Simulation summary

formula; symmetry; system; theory; remark; calculated lowest direct band-gap energy E_dir [eV]
PtSSe; R-3m; +1.8% shear strain between [1-100] and [0001]; rVV10; doubtful: the gap is so narrow that the bands may be crossed or inverted; 0.603